| Formula | Case | Functional | Remark | Step dipole moment per period (positive if it lowers the work function) [D] |
|---|---|---|---|---|
| CoSi2 | B step (close-packed, with a triangular microfacet) on the (111) surface, fluorite structure, unreconstructed, full Si-Co-Si trilayer termination, single-layer step on vicinal (553), terrace width 14.1 Å, second most stable edge in PBEsol at midpoint chemical potentials, lowest-coordinated edge atom 4-fold Si, 1 excess Si per period relative to bulk and terraces | DFT (PBEsol) | rough, as it depends on the slab's thickness; such dipoles came out smaller than the few measured ones | -0.014 |